Calculated properties

β-Si3N4 (space group P63/m), Cr migration by the interstitial mechanism, path: the lowest for long-range travel along one line, charge +2 by HSE (remark: the supercell may bias an open shell's anisotropy; not checked against measurements) -> slope of the migration barrier with tensile biaxial strain in the (001) plane -34 meV/%, slope of the migration barrier with tensile strain under uniaxial stress along [100] (minimum over orientations) -43 meV/%, slope of the migration barrier with tensile strain under uniaxial stress along [100] (maximum over orientations) 33 meV/%
monoclinic HfO2 (space group P21/c), Co migration by the interstitial mechanism, path: the lowest for long-range travel along one line, charge +2 by GGA-PBEsol (remark: a change of spin could lower the barrier; a rival form or path lies close; the supercell may bias an open shell's anisotropy; not checked against measurements) -> slope of the migration barrier with tensile biaxial strain in the (001) plane -77 meV/%, slope of the migration barrier with tensile strain under uniaxial stress along [100] -14 meV/%
tetragonal rutile stannic oxide, Cu_i migration, path: the lowest for long-range travel along one line, charge +2 by r²SCAN (remark: the supercell may bias an open shell's anisotropy; not checked against measurements) -> slope of the migration barrier with tensile biaxial strain in the (001) plane -20 meV/%, slope of the migration barrier with tensile strain under uniaxial stress along [100] -4 meV/%
HfZrO4 (space group Pc), Mn migration by the interstitial mechanism, an ordered alloy, path: the lowest for long-range travel along one line, charge 0 by GGA-PBEsol (remark: a change of spin could lower the barrier; a rival form or path lies close; the supercell may bias an open shell's anisotropy; not checked against measurements) -> slope of the migration barrier with tensile biaxial strain in the (001) plane -135 meV/%, slope of the migration barrier with tensile strain under uniaxial stress along [100] -42 meV/%
beta-gallia (space group C2/m, monoclinic), Ni_i migration, path: the lowest for long-range travel along one line, charge +1 by GGA-PBEsol (remark: a rival form or path lies close; the supercell may bias an open shell's anisotropy; not checked against measurements) -> slope of the migration barrier with tensile biaxial strain in the (001) plane 6 meV/%, slope of the migration barrier with tensile strain under uniaxial stress along [100] -5 meV/%
bixbyite In2O3 (space group Ia-3), Co migration by the interstitial mechanism, path: the lowest for long-range travel, charge +2 by GGA-PBEsol (remark: a rival form or path lies close; the supercell may bias an open shell's anisotropy; not checked against measurements) -> slope of the migration barrier with tensile biaxial strain in the (001) plane (minimum over orientations) -92 meV/%, slope of the migration barrier with tensile biaxial strain in the (001) plane (maximum over orientations) -11 meV/%, slope of the migration barrier with tensile strain under uniaxial stress along [110] (minimum over orientations) -60 meV/%, slope of the migration barrier with tensile strain under uniaxial stress along [110] (maximum over orientations) 52 meV/%
aluminum nitride (AlN), Mn_i migration, path: the lowest for long-range travel within one plane, charge +2 by HSE (remark: the supercell may bias an open shell's anisotropy; not checked against measurements) -> slope of the migration barrier with tensile biaxial strain in the (001) plane 92 meV/%, slope of the migration barrier with tensile strain under uniaxial stress along [100] (minimum over orientations) 32 meV/%, slope of the migration barrier with tensile strain under uniaxial stress along [100] (maximum over orientations) 33 meV/%
zinc(II) oxide (ZnO), Co_i migration, path: the lowest for long-range travel within one plane, charge +2 by HSE (remark: a rival form or path lies close; the supercell may bias an open shell's anisotropy; a doubtful electronic state; not checked against measurements) -> slope of the migration barrier with tensile biaxial strain in the (001) plane -10 meV/%, slope of the migration barrier with tensile strain under uniaxial stress along [100] (minimum over orientations) -15 meV/%, slope of the migration barrier with tensile strain under uniaxial stress along [100] (maximum over orientations) 13 meV/%
silicon (Si), diffusion of the Sb_Si-v_Si complex, path: the lowest for long-range travel, charge +1 by r²SCAN (remark: a rival form or path lies close; this method missed its lab check) -> slope of the migration barrier with tensile biaxial strain in the (001) plane (minimum over orientations) -83 meV/%, slope of the migration barrier with tensile biaxial strain in the (001) plane (maximum over orientations) 64 meV/%, slope of the migration barrier with tensile strain under uniaxial stress along [110] (minimum over orientations) -40 meV/%, slope of the migration barrier with tensile strain under uniaxial stress along [110] (maximum over orientations) 73 meV/%
monoclinic zirconium oxide (space group P21/c, monoclinic), Cu_i migration, path: the lowest for long-range travel, charge +2 by r²SCAN (remark: a rival form or path lies close; the supercell may bias an open shell's anisotropy; not checked against measurements) -> slope of the migration barrier with tensile biaxial strain in the (001) plane -94 meV/%, slope of the migration barrier with tensile strain under uniaxial stress along [100] 43 meV/%
4H-silicon carbide (space group P63mc, hexagonal), N_i migration, path: the lowest for long-range travel within one plane, charge 0 by r²SCAN (remark: a rival form or path lies close; the supercell may bias an open shell's anisotropy; not checked against measurements) -> slope of the migration barrier with tensile biaxial strain in the (001) plane -48 meV/%, slope of the migration barrier with tensile strain under uniaxial stress along [100] (minimum over orientations) -84 meV/%, slope of the migration barrier with tensile strain under uniaxial stress along [100] (maximum over orientations) 108 meV/%